HSE06 on r2SCAN geometries gives an O atom (neighbours Ga at 1.85 Å (which has 4 O), Ga at 1.89 Å (3 O), Zn at 2.01 Å (4 O); 2.94 Å from the defect) at an O vacancy (charge +1; the missing O was bonded to 1 In and 2 Ga; nearest metals Ga at 1.7 Å, In at 1.8 Å, Ga at 2.5 Å, Zn at 3.4 Å and In at 3.4 Å) in reduced-density amorphous InGaZnO$_{4}$ (ρ = 5.53 g cm⁻³) (remark: not checked against measurements; a learned potential made the glass; this form is never the stable one in HSE06) a contact hyperfine parameter for O-17 of -89.0 MHz, a principal ¹⁷O hyperfine coupling constant of smallest magnitude of -76.0 MHz, a principal ¹⁷O HFCC (middle in magnitude) of -77.0 MHz and a principal ¹⁷O hyperfine coupling constant of largest magnitude of -113 MHz.

HSE06 on r2SCAN geometries predicts that an O atom (neighbours Ga at 1.86 Å (which has 3 O), Zn at 1.89 Å (4 O), In at 2.11 Å (5 O); 2.93 Å from the defect) at an O vacancy (charge +1; the missing O was bonded to 1 Ga and 3 Zn; nearest metals Ga at 1.7 Å, Zn at 2.1 Å, Zn at 2.4 Å, Zn at 2.7 Å and Zn at 3.3 Å) in amorphous phase of In-Ga-Zn-O with 1:3:6 cation stoichiometry (remark: not checked against measurements; a learned potential made the glass; this form is never the stable one in HSE06) has a contact hyperfine parameter for O-17 of -70.7 MHz, a principal ¹⁷O hyperfine coupling constant of smallest magnitude of -62.8 MHz, a principal ¹⁷O HFCC (middle in magnitude) of -63.4 MHz and a principal ¹⁷O hyperfine coupling constant of largest magnitude of -85.8 MHz.

HSE06 on r2SCAN geometries predicts that an O atom (neighbours Ga at 1.83 Å (which has 4 O), Ga at 1.90 Å (4 O), In at 2.16 Å (5 O); 2.46 Å from the defect) at an O vacancy (charge +1; the missing O was bonded to 1 In and 2 Ga; nearest metals Ga at 2.1 Å, In at 2.1 Å, Ga at 2.6 Å, Ga at 2.9 Å and Ga at 3.4 Å) in amorphous In-Ga oxide (In:Ga = 1:5) (remark: not checked against measurements; a learned potential made the glass; it may ionize in a larger cell; this form is never the stable one in HSE06) has a contact hyperfine parameter for O-17 of -168 MHz, a principal ¹⁷O hyperfine coupling constant of smallest magnitude of -158 MHz, a principal ¹⁷O HFCC (middle in magnitude) of -160 MHz and a principal ¹⁷O hyperfine coupling constant of largest magnitude of -187 MHz.

r²SCAN predicts that an O atom (neighbours Ga at 1.85 Å (which has 4 O), Ga at 1.88 Å (5 O), Ga at 2.12 Å (6 O); 2.18 Å from the defect) at an O vacancy (charge +1; the missing O was bonded to 4 Ga; nearest metals Ga at 1.7 Å, Ga at 2.1 Å, Ga at 2.2 Å, Ga at 2.3 Å and Ga at 3.3 Å) in non-crystalline Ga$_{2}$O$_{3}$ (remark: not checked against measurements; a learned potential made the glass; this form is never the stable one in HSE06) has a contact hyperfine parameter for O-17 of -72.5 MHz, a principal ¹⁷O hyperfine coupling constant of smallest magnitude of -60.0 MHz, a principal ¹⁷O HFCC (middle in magnitude) of -60.6 MHz and a principal ¹⁷O hyperfine coupling constant of largest magnitude of -96.8 MHz.

LAK on r2SCAN geometries gives an O atom (neighbours Ga at 1.88 Å (which has 4 O), Zn at 2.00 Å (4 O), In at 2.10 Å (4 O), Zn at 2.21 Å (5 O); 3.78 Å from the defect) at an O vacancy (charge +1; the missing O was bonded to 2 In and 2 Zn; nearest metals In at 2.0 Å, Zn at 2.0 Å, In at 2.5 Å, Zn at 2.6 Å and Zn at 3.5 Å) in amorphous phase of In-Ga-Zn-O with 1:1:2 cation stoichiometry (remark: not checked against measurements; a learned potential made the glass; this form is never the stable one in HSE06) a contact hyperfine parameter for O-17 of -28.8 MHz, a principal ¹⁷O hyperfine coupling constant of smallest magnitude of -21.0 MHz, a principal ¹⁷O HFCC (middle in magnitude) of -21.2 MHz and a principal ¹⁷O hyperfine coupling constant of largest magnitude of -44.2 MHz.

LAK on r2SCAN geometries gives an O atom (neighbours Ga at 1.85 Å (which has 3 O), Zn at 1.97 Å (4 O), Zn at 2.03 Å (4 O), Zn at 2.04 Å (4 O); 2.83 Å from the defect) at an O vacancy (charge +1; the missing O was bonded to 1 Ga and 2 Zn; nearest metals Ga at 1.7 Å, Zn at 1.9 Å, Zn at 2.0 Å, Ga at 3.1 Å and Zn at 3.2 Å) in a-GaZnO (Ga:Zn = 1:5) (remark: not checked against measurements; a learned potential made the glass; this form is never the stable one in HSE06) a contact hyperfine parameter for O-17 of -41.3 MHz, a principal ¹⁷O hyperfine coupling constant of smallest magnitude of -31.5 MHz, a principal ¹⁷O HFCC (middle in magnitude) of -31.7 MHz and a principal ¹⁷O hyperfine coupling constant of largest magnitude of -60.6 MHz.